Computed values

Be₂GeP₄Si in I-4, no. 82 by MACE-MPA-0 (machine-learned potential) → formation enthalpy -0.34 eV/atom
GaMoTi₂ in P4/mmm, no. 123 by MS2 → formation enthalpy -0.42 eV/atom